Q: What does r²SCAN give for In4Sb2S9 (P-3c1)?
A: The electron density-of-states effective mass is 2.0 mₑ, the NC (300 K) is 7.3e+19 cm⁻³, the energy difference between the first and second conduction bands is 0.00 eV, the hole effective mass is 1.2 mₑ, the valence band DOS mass is 5.2 mₑ and the valence band effective density of states Nv at 300 K is 3e+20 cm⁻³.

Q: What does r²SCAN+rVV10 give for Cs3La2BiSe6 (C2/m)?
A: The electron density-of-states effective mass is 1.5 mₑ, the NC (300 K) is 4.8e+19 cm⁻³, the energy difference between the first and second conduction bands is 0.23 eV, the hole effective mass is 2.0 mₑ, the valence band DOS mass is 5.9 mₑ and the valence band effective density of states Nv at 300 K is 3.6e+20 cm⁻³.

Task: estimate the r²SCAN+rVV10 result for C12H20N2O (P21).
Answer: CBM effective mass 7.70 mₑ

Q: What does r²SCAN give for K2BaPb3O8 (R3m)?
A: The mean net atomic charge of K from Bader analysis is 0.84 e, the mean net atomic charge of Ba from Bader analysis is 1.60 e, the mean net atomic charge of Pb from Bader analysis is 2.06 e and the mean net atomic charge of O from Bader analysis is -1.18 e.

Q: What does r²SCAN+rVV10 shifted to the HSE06 gap give for Na2MoO2F4·H2O (P212121)?
A: The zero-frequency electronic refractive index is 1.62, the electronic part of the relative permittivity (εel) is 2.63, the refractive index at 589 nm is 1.65, the long-wavelength refractive-index anisotropy is 0.115, the birefringence at 589 nm is 0.126 and the Vd is 38.

Task: estimate the r²SCAN result for Ag6Au5Bi (Cmmm).
Answer: interband contribution to ε2 at 3 eV 5.4 and interband contribution to ε2 at 5 eV 4.5

Task: estimate the r²SCAN result for TaV2B4 (Immm).
Answer: abs. cross section per particle volume (small sphere in water, 400–700 nm) 15 μm²/μm³ and abs. cross section per particle volume (small sphere in water, 700–1350 nm) 4.9 μm²/μm³

Task: estimate the r²SCAN result for Nb6PdSn (Cmmm).
Answer: electronic density of states at the Fermi level N(EF) 0.87 per eV per atom

Task: estimate the HSE result for Ca3PuN4 (C2/m).
Answer: theoretical band gap 0.96 eV

Task: estimate the r²SCAN+rVV10 result for C16H24Br2O8 (P-1).
Answer: K/G 2.53, longitudinal speed of sound 3.46 km s⁻¹, sound velocity vT (shear mode) 1.76 km s⁻¹, vm 1.97 km s⁻¹, ΘD 278 K and κph,min 0.87 W/m·K

Task: estimate the r²SCAN result for Sc2N (R-3m).
Answer: per-atom electron population of the occupied Sc(3d) states 1.7, mean energy of the filled scandium 3d states measured from the Fermi level -2.20 eV, per-atom electron population of the occupied N(2p) states 4.2 and mean energy of the filled nitrogen 2p states measured from the Fermi level -4.35 eV

Task: estimate the r²SCAN result for ErCuIn (P-62m).
Answer: interband contribution to ε2 at 0.5 eV 23, interband contribution to ε2 at 0.75 eV 42, interband contribution to ε2 at 1 eV 36, interband contribution to ε2 at 1.25 eV 31, interband contribution to ε2 at 1.5 eV 30 and interband contribution to ε2 at 2 eV 15